Within r²SCAN, Al_Hf in the TiN(001)/m-HfO2(010)/TiN(001) stack with 7.5 excess O per nm² (within the monoclinic HfO2 layer, d = 8.5 Å from the electrode's outermost plane, interface 1, 7 O neighbours, 9.4×10¹³ cm^-2) (remark: one site in one model; not checked against measurements) is found to have an E^f with the electron chemical potential at the electrode Fermi level, referred to elemental fcc Al and hcp Hf of 2.87 eV.